Computed values

(0 0 1)-oriented tetragonal CrZrB surface (P4/nmm, No. 129), 20.1 Å thin film; rev-vdW-DF2 (remark: doubtful: it includes the strain energy of another functional's geometry); surface energy: 1.99 J/m²
NbRh2Al3 (P4/mmm), (110) surface, 10.4 Å film; HSEsol+SOC (remark: doubtful: it includes the strain energy of another functional's geometry); surface energy: 2.24 J/m²
Hf4ZrC5 (I4/mmm), (110) surface, 4.6 Å film; GGA-PBEsol; surface energy: 2.04 J/m²
Hf2TaNbGe2 (Immm), (001) surface, 14.7 Å film; rev-vdW-DF2 (remark: doubtful: it includes the strain energy of another functional's geometry); surface energy: 2.05 J/m²